Computed values

AgAl2 in P-3m1 | r2SCAN | mean atomic volume: 16 Å³/atom
tetragonal Ti₂Nb₂Ni₂C in I4̄m2, tetragonal | r2SCAN | mean atomic volume: 14 Å³/atom